Computed values

With r2SCAN+rVV10, we obtain for a short-circuited CoSi$_2$(001)/Hf$_{0.5}$Zr$_{0.5}$O$_2$(001)/CoSi$_2$(001) capacitor with a ferroelectric Pca2_1 film and Si-terminated electrodes (8 cation planes thick, ordered alloy, fluorite-type CoSi2 strained to fit the film, abrupt single-domain model, polarization counted from cubic fluorite, with 1/2 H added for each outermost cation at its top interface, polarized away from the top interface) (remark: not checked against measurements) a bulk ⟨Δz⟩ (mean out-of-plane polar cation–anion offset) of 0.29 Å. With r2SCAN+rVV10, we obtain for a wurtzite-structured Ga$_{0.67}$Sc$_{0.33}$N(0001) thin film with titanium-terminated TiB$_2$(0001) top and bottom electrodes shorted together (8-cation-plane film, minority cations ordered in zigzag chains, AlB$_2$-prototype TiB$_2$ strained to the film's in-plane lattice, single domain) (remark: not checked against measurements) a bulk ⟨Δz⟩ (mean out-of-plane polar cation–anion offset) of 0.58 Å. Calculations on a shorted capacitor of wurtzite Ga0.67Sc0.33N (0001) between Re(0001) electrodes (8 cation planes thick, ordered alloy with zigzag chains of the rarer cation, hcp Re strained to fit the film, single domain) with r2SCAN+rVV10 (remark: not checked against measurements) yield a bulk ⟨Δz⟩ (mean out-of-plane polar cation–anion offset) of 0.58 Å. Calculations on a wurtzite-phase Al$_{0.67}$Sc$_{0.33}$N (0001) layer between two grounded Ti-terminated TiN (111) contacts (8 cation planes thick, ordered alloy with zigzag chains of the rarer cation, rock-salt TiN strained to fit the film, abrupt single-domain model, with 1 N removed and 1 O added for each outermost cation at its top interface, polarized away from the top interface) with r2SCAN+rVV10 (remark: not checked against measurements) yield a bulk ⟨Δz⟩ (mean out-of-plane polar cation–anion offset) of 0.50 Å. Calculations on a wurtzite-structured Zn$_{0.67}$Mg$_{0.33}$O(0001) thin film with titanium-terminated TiB$_2$(0001) top and bottom electrodes shorted together (8-cation-plane film, minority cations ordered in zigzag chains, AlB$_2$-prototype TiB$_2$ strained to the film's in-plane lattice, single domain) with r2SCAN+rVV10 (remark: not checked against measurements) yield a bulk ⟨Δz⟩ (mean out-of-plane polar cation–anion offset) of 0.61 Å. Calculations on the Mo(110)/w-Al$_{0.67}$Sc$_{0.33}$N(0001)/Mo(110) capacitor in short circuit (8 cation planes thick, ordered alloy with zigzag chains of the rarer cation, bcc Mo strained to fit the film, single domain, with In in place of all the outermost cations at its top interface, polarized toward the top interface) with r2SCAN+rVV10 (remark: not checked against measurements) yield a bulk ⟨Δz⟩ (mean out-of-plane polar cation–anion offset) of 0.50 Å. Calculations on a wurtzite-phase Zn$_{0.67}$Mg$_{0.33}$O (0001) layer between two grounded Al-terminated RuAl (001) contacts (8 cation monolayers, alloy ordered with zigzag chains of the minor cation, misfit taken up by straining the CsCl-type RuAl, atomically abrupt interfaces, no domain walls) with r2SCAN+rVV10 (remark: not checked against measurements) yield a bulk ⟨Δz⟩ (mean out-of-plane polar cation–anion offset) of 0.61 Å.